- HfZr2CoNi2Al3 [Amm2], +2% biaxial strain in the (001) plane: optB88-vdW calculated band gap 0.00 eV